When an O atom (bonded to 2 In and 1 Zn at 1.94 to 2.07 Å) in amorphous InGaZnO4 of low density (5.53 g/cm³) (defect-free, quenched sample 2) is calculated with r2SCAN with semicore states (remark: such values missed their lab check; a learned potential made the glass), the ¹⁷O quadrupolar coupling constant C_Q is 5.39 MHz.